DFT results

Within r²SCAN shifted to the HSE06 gap, Lu2CdS4 [Fd-3m] is found to have an α_dir(589 nm) of 0.00 per μm and an ideal PCE at 0.5 μm absorber thickness (direct transitions only) of 11.9 %.
TiNbZnIn [Pmmm, No. 47] was studied in r2SCAN meta-GGA, where its formation energy per atom equals -0.19 eV per atom.
V13Mo2 [P-1, No. 2] was studied in r2SCAN meta-GGA, where its average V Bader charge equals 0.17 e and its average Mo Bader charge equals -1.07 e.
C12H20Cl8N2Ni3O2 [P-1, No. 2] was studied in r²SCAN+rVV10, where its elastic stiffness C44 equals 5.5 GPa, its elastic stiffness C55 equals 8.2 GPa, its elastic stiffness C66 equals 11.2 GPa, its elastic stiffness C14 equals 0.4 GPa, its elastic stiffness C15 equals 1.1 GPa and its elastic stiffness C16 equals -5.2 GPa.
Within r²SCAN+rVV10 shifted to the HSE06 gap, RbNa2InBr6 [R3] is found to have a long-wavelength refractive index of 1.77, an optical dielectric constant of 3.13, an optical constant n at 589 nm of 1.81, an optical birefringence (λ → ∞) of 0.002, an optical birefringence at 589 nm of 0.002 and an Abbe number of 24.
U2PS [R-3m, No. 166] was studied in r2SCAN meta-GGA, where its average U Bader charge equals 1.61 e, its average P Bader charge equals -1.74 e and its average S Bader charge equals -1.48 e.
BaYCo4P4 [P4/mmm, No. 123] was studied in r2SCAN meta-GGA, where its volume per atom equals 15.9 Å3/atom.
Ti2Nb5Ru [Pbam, No. 55] was studied in r2SCAN meta-GGA, where its absorption cross section per unit volume of a small sphere in water from 400 to 700 nm equals 12 μm²/μm³ and its absorption cross section per unit volume of a small sphere in water from 700 to 1350 nm equals 4.0 μm²/μm³.
ScMg2Rh4In [P4/mmm] was studied in r2SCAN meta-GGA, where its minimum Mg–Rh interatomic distance equals 2.72 Å, its minimum Sc–Rh interatomic distance equals 2.72 Å and its minimum Rh–In interatomic distance equals 2.73 Å.
Within r2SCAN meta-GGA, TiNb2 [C2/m, No. 12] is found to have a number of electrons in occupied 3d states per Ti atom of 2.8, a mean energy of the filled titanium 3d states measured from the Fermi level of -1.35 eV, a number of electrons in occupied 4d states per Nb atom of 4.4 and a mean energy of the filled niobium 4d states measured from the Fermi level of -1.66 eV.
Hf6IrGa2 [P-62m, No. 189] was studied in r2SCAN meta-GGA, where its formation energy per atom equals -0.54 eV per atom.
Sc2HfNbO [P4/mmm] was studied in r2SCAN meta-GGA, where its average Sc Bader charge equals 1.32 e, its average Hf Bader charge equals 0.58 e, its average Nb Bader charge equals -1.67 e and its average O Bader charge equals -1.54 e.
Within r²SCAN+rVV10, K2BrCl8 [P-1, No. 2] is found to have an effective mass mn* for electrons 2° away from the a axis of 2.3 m_0, an effective mass of electrons at an angle of 17° to the normal of the ab plane of 20 m_0 and an effective mass of electrons at an angle of 17° to the crystallographic b axis of 30 m_0.
Pd2Au3Bi4 [C2/m, No. 12] was studied in r2SCAN meta-GGA, where its imaginary dielectric function ε2 (interband only) at 0.5 eV equals 70, its imaginary dielectric function ε2 (interband only) at 0.75 eV equals 51, its imaginary dielectric function ε2 (interband only) at 1 eV equals 39, its imaginary dielectric function ε2 (interband only) at 1.25 eV equals 31, its imaginary dielectric function ε2 (interband only) at 1.5 eV equals 30 and its imaginary dielectric function ε2 (interband only) at 2 eV equals 23.
MnSnF6 [R-3, No. 148] was studied in r²SCAN+U, where its linear pressure coefficient of Eg equals -24.2 meV/GPa, its calculated derivative of the band gap with respect to ln V equals 0.30 eV, its calculated dE_g^dir/d ln V equals 0.30 eV, its logarithmic volume derivative of the magnetic moment equals -0.01 and its B equals 12.5 GPa.
Within r2SCAN meta-GGA, elpasolite Cs2NaErF6 is found to have a mean atoms-in-molecules (AIM) basin volume for Cs of 32.4 Å^3, a mean atoms-in-molecules (AIM) basin volume for Na of 8.3 Å^3, a mean atoms-in-molecules (AIM) basin volume for Er of 12.2 Å^3 and a mean atoms-in-molecules (AIM) basin volume for F of 16.0 Å^3.
RbK2O(NO2) [I4cm, No. 108] was studied in r2SCAN meta-GGA, where its minimum N–O interatomic distance equals 1.27 Å, its minimum K–O interatomic distance equals 2.63 Å and its minimum Rb–O interatomic distance equals 2.68 Å.
RbCrO3Cl [P21/c] was studied in r2SCAN meta-GGA, where its linear pressure coefficient of Eg equals -34.4 meV/GPa, its calculated derivative of the band gap with respect to ln V equals 0.52 eV, its calculated dE_g^dir/d ln V equals 0.56 eV and its B equals 15.0 GPa.
CrHf3Se6 [R-3] was studied in r2SCAN meta-GGA, where its volume per atom equals 23.1 Å3/atom.
KBC4O8 [Cmcm] was studied in r2SCAN meta-GGA, where its effective mass of electrons equals 11.00 m_0.
LaIrAs [I41md, No. 109] was studied in r2SCAN meta-GGA, where its density of states at the Fermi energy equals 0.52 per eV per atom.
V4AuGaN2 [P-6m2, No. 187] was studied in r2SCAN meta-GGA, where its magnetization M equals 0.03 Bohr magnetons per atom.
Cs6PdSb2 [R-3m] was studied in HSE06 hybrid DFT, where its calculated Eg equals 0.38 eV.
Sr2Au15Sn2 [R-3m] was studied in r2SCAN meta-GGA, where its ħω_p equals 4.08 eV, its Fermi-surface rms average of vF equals 6.31 ×10⁵ m/s, its ρ·λ equals 19.8 ×10⁻¹⁶ Ω m², its lowest free-carrier plasma energy equals 3.54 eV, its largest principal plasma frequency equals 4.99 eV and its ρλ product along the best axis equals 14.4 ×10⁻¹⁶ Ω m².
La3AsPO [P21/m, No. 11] was studied in r²SCAN+rVV10, where its elastic stiffness C44 equals 25.7 GPa, its elastic stiffness C55 equals 31.2 GPa, its elastic stiffness C66 equals 58.6 GPa, its elastic stiffness C15 equals -0.4 GPa, its elastic stiffness C25 equals -4.0 GPa and its elastic stiffness C35 equals -2.6 GPa.
Rh3CuZn4 [I4/mmm] was studied in r2SCAN meta-GGA, where its ρλ product along the least favorable axis equals 16.4 ×10⁻¹⁶ Ω m².
Within r²SCAN+U, Li3Mn3CrO8 [C2/m] is found to have a mean atoms-in-molecules (AIM) basin volume for Li of 3.1 Å^3, a mean atoms-in-molecules (AIM) basin volume for Mn of 7.4 Å^3, a mean atoms-in-molecules (AIM) basin volume for Cr of 7.5 Å^3 and a mean atoms-in-molecules (AIM) basin volume for O of 13.0 Å^3.
Within r2SCAN meta-GGA, LaRhGa [Pnma, No. 62] is found to have a shear modulus of 33.5 GPa, a tensile modulus of 89.2 GPa, a Poisson's ratio ν of 0.33, a calculated density of 8.28 g/cm^3, a B of 88.9 GPa and an A^U of 0.27.
C13H8BrN3O [P-1, No. 2] was studied in r²SCAN+rVV10, where its energy offset between the first and second valence bands equals 0.00 eV.
SrPt2ZnGa [I-4m2, No. 119] was studied in r2SCAN meta-GGA, where its volume per atom equals 19.9 Å3/atom.
Ca2CrSbO6 [P21/c, No. 14] was studied in r²SCAN+U, where its mean atoms-in-molecules (AIM) basin volume for Ca equals 11.2 Å^3, its mean atoms-in-molecules (AIM) basin volume for Cr equals 7.7 Å^3, its mean atoms-in-molecules (AIM) basin volume for Sb equals 8.6 Å^3 and its mean atoms-in-molecules (AIM) basin volume for O equals 12.6 Å^3.
Within r2SCAN meta-GGA, HfZrC [C2/m, No. 12] is found to have a zz component of the Hf electric-field-gradient tensor in its principal axis system of 1.91 ×10²¹ V/m², a quadrupole asymmetry parameter for hafnium of 0.18, a Hf quadrupolar coupling constant CQ (absolute value) of 155 MHz, a highest-frequency Hf NQR line of 33.2 MHz, a zz component of the Zr electric-field-gradient tensor in its principal axis system of 1.02 ×10²¹ V/m² and a quadrupole asymmetry parameter for zirconium of 0.28.